Q: What does r²SCAN+rVV10//rev-vdW-DF2 give for the reaction O2* → 2 O* on Ru(10-15) precovered with 2.4 Me-amd per nm² (1.69 nm² cell, Me-amd: N,N'-dimethylacetamidinate) (remark: the same calculation in rev-vdW-DF2 missed its lab check on clean surfaces' barriers)?
A: The reverse barrier referenced to the products adsorbed separately is 3.82 eV.